First-principles data

We ran AM05 on triclinic hafnium titanium vanadium oxide (HfTi$_2$VO$_8$) (P$\bar{1}$) (remark: doubtful) and found that its D(E) averaged from about 0.4 eV below to about 0.4 eV above E$_F$ is 0.285 states/eV per atom and its degree of spin polarisation around E$_F$ is 90.95 %. We ran DFT-PBE on NaCl-type barium monotelluride(110) (14.7 Å thick film) and found that its CBM depth below vacuum is 1.76 eV. In experiments on BaTe (cubic, Fm-3m), the electron affinity is 1.43 eV (298 K). We ran PBE+SOC on InGa5P3SbAs2 (Pm) (remark: doubtful: it includes the strain energy of another functional's geometry) and found that its excess enthalpy over a mechanical mixture of Pm InGa$_5$P$_3$As$_3$ and Pm InGa$_5$P$_3$Sb$_3$ is 7.595 meV atom⁻¹. When a (010) slab of orthorhombic scandium platinum silicide (Sc$_2$Pt$_3$Si$_2$) (Pbam) (13.0 Å thick film) is calculated with r2SCAN+rVV10, the D(E) averaged from about 0.2 eV below to about 0.2 eV above E$_F$ is 0.386 states/eV per atom.